hybrid DFT (HSE06) run on YAG (Al5Y3O12) (space group Ia-3d), B_O finished: zero-phonon transition energy for hole capture by the q = +2 defect = 4.02 eV, relaxation energy E_rel (hole capture, initial charge +2) = 1.79 eV, vertical emission energy for radiative hole capture by the +2 state = 2.24 eV, 300 K emission peak width (FWHM) for capture of a VBM hole by the +2 charge state = 0.94 eV